First-principles data

F-terminated Si0.5Ge0.5(100)-(2×1) surface with one F per dimer atom, etch step (*Ge)2(*SiF)GeF + HF(g) → (*Ge)2GeF2 + *SiHF (HF breaking the Ge-Si dimer bond), 1.22 nm² cell
functional: RPBE//r2SCAN+rVV10
remark: not checked against measurements; one random arrangement of the alloy
adsorption energy before reaction (negative if bound): -0.13 eV

β2(2×4) GaAs (001) slab with an otherwise bare surface, reaction AsH3(g) + Cl* → AsH2* + HCl(g) (exchange with a surface group; the molecule's H atom bonds to the surface group's Cl atom, and the rest of the molecule stays on the surface) at a surface Ga atom at the trench's edge, a neighbouring As bears H, 2.55 nm² cell
functional: HSE06-D3(BJ)//r2SCAN+rVV10
remark: not checked against measurements
adsorption energy before reaction (negative if bound): -0.92 eV
energy change on going from the separated reactants to the separated products: 0.33 eV
pre-desorption reaction energy, from separated reactants to adsorbed products: -0.11 eV
E_des of the gaseous product: 0.44 eV

α-cristobalite SiO2(101) at a hydroxyl coverage of 4.9 nm⁻² (one OH per silanol Si), reaction O-Sn(NMe2)3* + H2 → O-SnH(NMe2)2* + HNMe2 (co-reactant's ligand exchange; following O-H* + Sn(NMe2)4 → O-Sn(NMe2)3* + HNMe2; the grafted Sn is bonded to one O of the surface), 1.63 nm² cell
functional: HSE06-D3(BJ)//r2SCAN+rVV10 with a ωB97M-V cluster correction
remark: not checked against measurements
reactant adsorption energy (negative if bound): -0.11 eV
final-state energy with the by-product desorbed, referenced to the isolated reactants: -0.07 eV
pre-desorption reaction energy E_rxn (vs. separated reactants): -0.58 eV
desorption energy E_des of the gaseous product: 0.51 eV

β-Si3N4 (0001) surface with NH2 and NH densities of 6.0 and 6.0 nm⁻², respectively, reaction N-H* + Co(iPr-amd)2 → N-Co(iPr-amd)* + HiPr-amd (first ligand exchange; iPr-amd = N,N'-diisopropylacetamidinato), 1.50 nm² cell
functional: rev-vdW-DF2//r2SCAN+rVV10
remark: not checked against measurements; a structure isn't fully relaxed
adsorption energy before reaction (negative if bound): -0.83 eV
energy change on going from the separated reactants to the separated products: 0.60 eV
reaction energy for the lowest-energy site found, between separated reactants and separated products: 0.21 eV
pre-desorption reaction energy, from separated reactants to adsorbed products: -0.23 eV

chlorinated α-Al2O3(0001) with 5.1 on-top Cl and 5.1 bridging OH per nm², reaction O-H* + Zr(NMe2)4 → O-Zr(NMe2)3* + HNMe2 (first ligand exchange), 1.37 nm² cell
functional: rev-vdW-DF2//r2SCAN+rVV10
remark: not checked against measurements
adsorption energy before reaction (negative if bound): -1.04 eV
reaction energy for the lowest-energy site found, between separated reactants and separated products: -0.74 eV
pre-desorption reaction energy, from separated reactants to adsorbed products: 0.89 eV

pristine GaN(10-10) surface, reaction MeOH → OMe* + H* (dissociative adsorption), 0.99 nm² cell
functional: ωB97M-V//r2SCAN+rVV10
remark: not checked against measurements
adsorption energy before reaction (negative if bound): -1.23 eV
reaction energy from separated reactants to product: -2.16 eV
reaction energy ΔE, separated reactants → product, at the most favorable site found: -2.44 eV

hydroxylated bixbyite In2O3(111) with 3.4 bridging OH/nm², reaction O-In(NMe2)2* + H2O → O-In(NMe2)(OH)* + HNMe2 (co-reactant's ligand exchange; following O-H* + In(NMe2)3 → O-In(NMe2)2* + HNMe2; the grafted In is bonded to two O of the surface), 1.78 nm² cell
functional: rev-vdW-DF2//r2SCAN+rVV10
remark: not checked against measurements
adsorption energy before reaction (negative if bound): -1.13 eV
energy change on going from the separated reactants to the separated products: -0.05 eV
reaction energy for the lowest-energy site found, between separated reactants and separated products: -0.10 eV
pre-desorption reaction energy, from separated reactants to adsorbed products: -0.78 eV
E_des of the gaseous product: 0.73 eV

Si(100)-(2×1), with one H on each dimer atom, reaction Si-H* + W(NtBu)2(NMe2)2 → Si-NMe2* + WH(NtBu)2(NMe2) (ligand's swap with surface hydrogen), 1.18 nm² cell
functional: RPBE//r2SCAN+rVV10
remark: not checked against measurements
reactant adsorption energy (negative if bound): 0.64 eV
final-state energy with the by-product desorbed, referenced to the isolated reactants: 0.36 eV
pre-desorption reaction energy E_rxn (vs. separated reactants): 1.76 eV
desorption energy E_des of the gaseous product: -1.40 eV

Ge(110) surface covered with adsorbed hydrogen, reaction GeCl4(g) + H* → GeCl3* + HCl(g) (exchange with a surface group; the two bonds swap partners) at a surface Ge atom, 1.36 nm² cell
functional: RPBE//r2SCAN+rVV10
remark: not checked against measurements
adsorption energy before reaction (negative if bound): 0.17 eV
energy change on going from the separated reactants to the separated products: 0.22 eV
pre-desorption reaction energy, from separated reactants to adsorbed products: 0.25 eV
E_des of the gaseous product: -0.03 eV

clean AlN(10-10) surface, reaction Mg(C5H5)2(g) → MgC5H5* + C5H5* (dissociative adsorption; MgC5H5 goes to the Al atom and C5H5 to the N atom) at two top atoms that face each other across a trough (bare Al and bare N), 1.23 nm² cell
functional: r2SCAN+rVV10
remark: not checked against measurements
adsorption energy before reaction (negative if bound): -3.51 eV
reaction energy ΔE, separated reactants → product, at the most favorable site found: -0.18 eV

clean InP(111)A-2×2, reaction AsH2C(CH3)3(g) → AsHC(CH3)3* + H* (dissociative adsorption; AsHC(CH3)3 goes to the In atom and H to the P atom) at two bonded surface atoms (bare In and bare P), 1.80 nm² cell
functional: RPBE//r2SCAN+rVV10
remark: not checked against measurements
adsorption energy before reaction (negative if bound): 0.01 eV
reaction energy from separated reactants to product: -0.21 eV